Computed values

| formula | symmetry | case | functional | remark | result |
|---|---|---|---|---|---|
| MgAl2S4 | R-3m | Mg vacancy | r²SCAN+rVV10 with HSE06 band edges | further charges may be stable | trap level E_t − E_v (+/0) 0.49 eV; trap depth E_c − E_t (+/0) 2.49 eV; trap level E_t − E_v (-/2-) 1.39 eV; trap depth E_c − E_t (-/2-) 1.59 eV |
| Al₂Mg₃Si₃O₁₂ | Ia3̄d, No. 230 | beryllium atom occupying an aluminum lattice site (Be_Al) | r²SCAN with HSE06 band edges | further charges may be stable | unpaired-electron count n_unp at a net charge of 0 1; unpaired-electron count n_unp at a net charge of -1 0.00 |